DFT results

HfNbO₄ [I4₁md], start: r²SCAN
functional: DFT (r2SCAN)
band gap of the r2SCAN starting point for G0W0: 0.29 eV

Mg₅VO₆ [C2/m], start: r²SCAN
functional: DFT (r2SCAN)
band gap of the r2SCAN starting point for G0W0: 2.05 eV

barium manganate(V) [R-3m], start: r²SCAN
functional: DFT (r2SCAN)
band gap of the r2SCAN starting point for G0W0: 1.96 eV